{"formula": "yttrium scandium aluminum oxide (Y2ScAlO6)", "sg": "P21/c, No. 14", "xc": "HSE06 hybrid DFT", "calculated E_g^dir [eV]": 6.47}